DFT results

Q: What does r2SCAN+U give for NbWO5 [#2]?
A: The incompressibility is 116 GPa.

Q: What does r2SCAN give for Sr2HgIn3 [P3m1]?
A: The incompressibility is 38 GPa.

Task: estimate the r2SCAN result for CuGa [#62].
Answer: incompressibility 109 GPa

Q: What does r2SCAN+rVV10 give for Bi3B5O12 [#62]?
A: The incompressibility is 76 GPa.

Q: What does r2SCAN give for ErTaC2 [#166]?
A: The incompressibility is 229 GPa.

Q: What does r2SCAN give for Sr2Zn5Si3 [#99]?
A: The incompressibility is 70 GPa.

Q: What does r2SCAN give for TaWNi6 [#25]?
A: The incompressibility is 258 GPa.

Task: estimate the r2SCAN+rVV10 result for Zn2(BO3)(OH) [#4].
Answer: incompressibility 36 GPa